Q: What does RPBE on r2SCAN geometries give for vacancy-assisted Re migration in orthorhombic TiSi2 [#63] (substituting for Ti, with an Ti vacancy partner, cell setting a < c < b) (remark: not checked against measurements)?
A: The solute-vacancy binding energy (positive if they attract) is 0.31 eV.

Q: What does r2SCAN with HSE06 band edges give for La at the Nb position in B-Nb2O5 [#15] (best-case growth conditions for incorporation, μ_La = -8.87 eV and μ_Nb = -7.36 eV with the elemental standard states as zero) (remark: not converged with the cell's size; not checked against measurements)?
A: The formation energy with Fermi level at valence band top (charge +2) is 1.23 eV, the formation energy with Fermi level at valence band top (charge +1) is 2.57 eV, the formation energy with Fermi level at valence band top (charge 0) is 4.05 eV, the formation energy with Fermi level at valence band top (charge -1) is 6.26 eV, the formation energy with Fermi level at valence band top (charge -2) is 7.53 eV and the formation energy with Fermi level in mid gap is 3.46 eV.

Q: What does DD-r2SCAN give for the vacancy-C pair (V(O)–C(O)) in α-Al2O3 [#167] (μ_tot(q = +3) = 1 μB, μ_tot(q = +2) = 0 μB) (remark: it has rearranged away from the named sites; one charge is never the lowest (negative U); such barriers missed their lab check, and real ones can be far lower)?
A: The classical capture barrier from the configuration-coordinate curves (hole capture at charge +2) is 0.56 eV and the Marcus capture barrier (hole capture at charge +2) is 0.40 eV.

Q: What does HSE06 give for the Zr-Zn pair (Zr(Al)–Zn(Al)) in AlN (most stable geometry for each charge state) (remark: its two charges lie on unlike sites or axes; not checked against measurements)?
A: The transition level above the valence band top at a hydrostatic volume change of -1.5% (0/-1) is 5.052 eV, the transition level above the valence band top at a hydrostatic volume change of +1.5% (0/-1) is 5.001 eV, the transition level above the valence band top at -2% biaxial strain in the (001) plane (0/-1) is 5.370 eV, the transition level above the valence band top at +2% biaxial strain in the (001) plane (0/-1) is 4.700 eV, the transition level above the valence band top at -1% strain under uniaxial stress along [100] in the most favourable orientation (0/-1) is 5.082 eV and the transition level above the valence band top at +1% strain under uniaxial stress along [100] in the most favourable orientation (0/-1) is 4.959 eV.

Task: estimate the G0W0@ωB97X-D3(BJ)//ωB97X-D3(BJ) result for gaseous SiH2(NEtMe) (name: (ethylmethylamido)dihydridosilicon) (remark: not checked against measurements).
Answer: binding energy of occupied level 7 (counted from the highest, with levels of like energy grouped) 12.4 eV, binding energy of occupied level 8 (counted from the highest, with levels of like energy grouped) 12.8 eV, binding energy of occupied level 9 (counted from the highest, with levels of like energy grouped) 13.4 eV, binding energy of occupied level 10 (counted from the highest, with levels of like energy grouped) 14.2 eV, binding energy of occupied level 11 (counted from the highest, with levels of like energy grouped) 15.2 eV and binding energy of occupied level 12 (counted from the highest, with levels of like energy grouped) 15.5 eV

Task: estimate the HSE06 + transition-state theory with a kT/h prefactor result for a threefold-coordinated Si atom with one dangling bond and three O neighbours, near the interface between SiO2 and Si(001) (3.1 Å into the amorphous SiO2 from interface 1, total charge 0, reaction: Si-F + H2O → Si-OH + HF) (remark: one path at one site in one model; not checked against measurements).
Answer: log10 of the zero-point-corrected forward rate per second (at 125 °C) -4.0, log10 of the zero-point-corrected forward rate per second (at 400 °C) 3.2, log10 of the zero-point-corrected reverse rate per second (at 125 °C) 0.6 and log10 of the zero-point-corrected reverse rate per second (at 400 °C) 5.9

Q: What does PBE0-D3(BJ)//ωB97X-D3(BJ) give for the gas-phase reaction BBr(NH2)2 + NH3 → B(NH2)3 + HBr?
A: The reaction enthalpy at 298 K is 9.9 kJ/mol.

Q: What does r²SCAN give for Mo diffusion along the coincident-site Rh(111)/SiO2(0001) heterointerface (O-terminated α-quartz SiO2) (lattices matched 13:4 by surface cells, in-plane rotation 13.9°, SiO2 lattice strained to fit by -1.5% and -1.5%) (remark: this method missed its lab check; an idealized interface; metastable, as the host can rebuild around the defect; not relaxed in its magnetic state)?
A: The segregation energy from its most stable site in bulk Rh (negative if bound) is -1.08 eV.